DFT results

rearranged OH-terminated amorphous SiO2 after adsorption of 2.8 HCl/nm², 1.45 nm^2 surface supercell | r2SCAN+rVV10 (remark: a rebuilt layer, which a real surface needn't reach; one patch of a glass that a learned potential made) | mean atoms-in-molecules (AIM) charge by Bader partitioning for added Cl with Si coordination number 1: -0.79 e | mean Cl-Si bond length for added Cl bonded to 1 Si: 2.032 Å
monolayer MoS2, after adsorbing 2.9 Cl per nm², 1.40 nm² cell | r2SCAN+rVV10 (remark: a rebuilt layer, which a real surface needn't reach; this coverage is unstable against its neighbours, or a lower structure was missed) | mean atoms-in-molecules (AIM) charge by Bader partitioning for added Cl with Mo coordination number 1: -0.46 e | mean Cl-Mo bond length for added Cl bonded to 1 Mo: 2.275 Å
fluorinated monoclinic HfO2(001) carrying 7.6 μ-F per nm², after 3.8 HF per nm² have adsorbed, 1.05 nm^2 surface supercell | r2SCAN+rVV10 (remark: the starting surface has a lower form) | mean atoms-in-molecules (AIM) charge by Bader partitioning for added H with O coordination number 1: 0.66 e | mean H-O bond length for added H bonded to 1 O: 0.969 Å
6.0 HF/nm² adsorbed on hydroxylated monoclinic ZrO2(-111) with an initial bridging-OH coverage of 4.5 nm⁻², 1.33 nm^2 surface supercell | r2SCAN+rVV10 (remark: a rebuilt layer, which a real surface needn't reach) | mean atoms-in-molecules (AIM) charge by Bader partitioning for added H with O coordination number 1: 0.64 e | mean H-O bond length for added H bonded to 1 O: 0.981 Å
F-covered Si(100) at 1.7 F atoms/nm², starting from the clean p(2×2) buckled-dimer surface, 1.18 nm^2 surface supercell | r2SCAN+rVV10 | mean atoms-in-molecules (AIM) charge by Bader partitioning for added F with Si coordination number 1: -0.88 e | mean F-Si bond length for added F bonded to 1 Si: 1.609 Å
ZnO (0001) facet (wurtzite, fluorinated, bridging F density 5.6 nm⁻²) after an areal HF uptake of 7.4 nm⁻², 1.08 nm^2 surface supercell | r2SCAN+rVV10 (remark: a rebuilt layer, which a real surface needn't reach; the polar slab has an unscreened field) | mean atoms-in-molecules (AIM) charge by Bader partitioning for added H with O coordination number 1: 0.66 e | mean H-O bond length for added H bonded to 1 O: 0.987 Å
anatase TiO2(101) with 0.9 HBr per nm² adsorbed on the clean surface, 1.16 nm^2 surface supercell | r2SCAN+rVV10 | mean atoms-in-molecules (AIM) charge by Bader partitioning for added H with O coordination number 1: 0.62 e | mean H-O bond length for added H bonded to 1 O: 0.977 Å
hydroxyl-covered β-Ga2O3(010) (terminal OH: 5.8/nm², bridging OH: 5.8/nm²) after an uptake of 5.8 HCl/nm², 1.37 nm^2 surface supercell | r2SCAN+rVV10 (remark: a rebuilt layer, which a real surface needn't reach) | mean atoms-in-molecules (AIM) charge by Bader partitioning for added Cl with Ga coordination number 1: -0.66 e | mean Cl-Ga bond length for added Cl bonded to 1 Ga: 2.312 Å
AlN(10-10), with one OH on each top Al and one H on each top N, after replacing 6.5 OH per nm² by F, 0.93 nm² cell | r2SCAN+rVV10 (remark: the starting surface has a lower form) | mean atoms-in-molecules (AIM) charge by Bader partitioning for added F with Al coordination number 1: -0.88 e | mean F-Al bond length for added F bonded to 1 Al: 1.663 Å
hydroxylated MgO(111) surface (13.1 bridging OH per nm²) after adsorption of 6.6 HF per nm², 0.92 nm^2 surface supercell | r2SCAN+rVV10 (remark: a rebuilt layer, which a real surface needn't reach) | mean atoms-in-molecules (AIM) charge by Bader partitioning for added H with O coordination number 1: 0.63 e | mean H-O bond length for added H bonded to 1 O: 0.980 Å
H-covered Ni(111) at a coverage of 1.6 H atoms/nm², starting from the clean surface, 0.62 nm^2 surface supercell | r2SCAN+rVV10 | Bader charge averaged over added hydrogen atoms that occupy fcc hollow sites and bind 3 Ni each: -0.29 e | average distance between an added H atom in an fcc hollow and its 3 bonded Ni neighbors: 1.699 Å
initially bare rutile-phase SnO2(110) with O replaced by Cl (2 Cl per O) at an areal density of 3.1 O nm⁻², 1.29 nm^2 surface supercell | r2SCAN+rVV10 (remark: sensitive to the slab's thickness) | mean atoms-in-molecules (AIM) charge by Bader partitioning for added Cl with Sn coordination number 2: -0.55 e | mean Cl-Sn bond length for added Cl bonded to 2 Sn: 2.485 Å
Si0.5Ge0.5(100)-(2×1), one H per dimer atom, with 0.8 HF nm⁻² adsorbed, 1.23 nm^2 surface supercell | r2SCAN+rVV10 (remark: a rebuilt layer, which a real surface needn't reach; one random arrangement of the alloy) | mean atoms-in-molecules (AIM) charge by Bader partitioning for added H with Ge coordination number 1: -0.32 e | mean H-Ge bond length for added H bonded to 1 Ge: 1.537 Å
HCl-adsorbed bixbyite Y2O3(111) (3.1 HCl/nm², initially bare), 1.94 nm^2 surface supercell | r2SCAN+rVV10 (remark: a rebuilt layer, which a real surface needn't reach) | mean atoms-in-molecules (AIM) charge by Bader partitioning for added H with O coordination number 1: 0.57 e | mean H-O bond length for added H bonded to 1 O: 0.962 Å
HBr-adsorbed a-InGaZnO4 (6.0 HBr/nm², initially bare surface), 1.16 nm^2 surface supercell | r2SCAN+rVV10 (remark: a rebuilt layer, which a real surface needn't reach; one patch of a glass that a learned potential made) | mean atoms-in-molecules (AIM) charge by Bader partitioning for added H with O coordination number 1: 0.62 e | mean H-O bond length for added H bonded to 1 O: 0.979 Å
originally bare (0001) face of alpha-Al2O3 with 7.3 oxygen atoms removed per square nanometer and 2 F put in place of each, 1.37 nm^2 surface supercell | r2SCAN+rVV10 (remark: a rebuilt layer, which a real surface needn't reach) | mean atoms-in-molecules (AIM) charge by Bader partitioning for added F with Al coordination number 2: -0.89 e | mean F-Al bond length for added F bonded to 2 Al: 1.810 Å
initially bare β-Si3N4(10-10), after replacing 2 N by 3 O at 0.8 places per nm², 1.32 nm² cell | r2SCAN+rVV10 (remark: a rebuilt layer, which a real surface needn't reach) | mean atoms-in-molecules (AIM) charge by Bader partitioning for added O with Si coordination number 2: -1.67 e | mean O-Si bond length for added O bonded to 2 Si: 1.654 Å
N-covered Al(111) at a coverage of 3.6 N atoms/nm², starting from the clean surface, 0.83 nm^2 surface supercell | r2SCAN+rVV10 (remark: a rebuilt layer, which a real surface needn't reach) | mean atoms-in-molecules (AIM) charge by Bader partitioning for added N with Al coordination number 3: -2.41 e | mean N-Al bond length for added N bonded to 3 Al: 1.812 Å
GaN(0001), with OH on three in four of the top Ga atoms and H2O on the rest, after replacing 5.7 OH per nm² by F, 1.05 nm² cell | r2SCAN+rVV10 (remark: the polar slab has an unscreened field; the starting surface has a lower form) | mean atoms-in-molecules (AIM) charge by Bader partitioning for added F with Ga coordination number 1: -0.76 e | mean F-Ga bond length for added F bonded to 1 Ga: 1.786 Å
N-covered Cu(100) at a coverage of 1.0 N atoms/nm², starting from the clean surface, 1.01 nm^2 surface supercell | r2SCAN+rVV10 | mean atoms-in-molecules (AIM) charge by Bader partitioning for added N with Cu coordination number 5: -1.19 e | mean N-Cu bond length for added N bonded to 5 Cu: 1.946 Å
4H-SiC(0001), with one H on each top Si atom, after adsorbing 1.0 HCl per nm², 0.98 nm^2 surface supercell | r2SCAN+rVV10 (remark: a rebuilt layer, which a real surface needn't reach; on the hexagonally stacked one of this polytype's two terraces) | mean atoms-in-molecules (AIM) charge by Bader partitioning for added H with Si coordination number 1: -0.73 e | mean H-Si bond length for added H bonded to 1 Si: 1.446 Å
O-covered Ru(10-10) at a coverage of 17.4 O atoms/nm², starting from the clean surface, 0.92 nm^2 surface supercell | r2SCAN+rVV10 (remark: a rebuilt layer, which a real surface needn't reach; r2SCAN+rVV10's magnetism here may be an artefact) | mean atoms-in-molecules (AIM) charge by Bader partitioning for added O with Ru coordination number 3: -0.82 e | mean O-Ru bond length for added O bonded to 3 Ru: 2.000 Å
Br-covered Mo(110) at a coverage of 7.2 Br atoms/nm², starting from the clean surface, 0.84 nm^2 surface supercell | r2SCAN+rVV10 | mean atoms-in-molecules (AIM) charge by Bader partitioning for added Br with Mo coordination number 3: -0.53 e | mean Br-Mo bond length for added Br bonded to 3 Mo: 2.703 Å
rearranged OH-terminated amorphous Ta2O5 after adsorption of 6.3 HF/nm², 1.27 nm^2 surface supercell | r2SCAN+rVV10 (remark: a rebuilt layer, which a real surface needn't reach; one patch of a glass that a learned potential made) | mean atoms-in-molecules (AIM) charge by Bader partitioning for added H with O coordination number 1: 0.64 e | mean H-O bond length for added H bonded to 1 O: 0.977 Å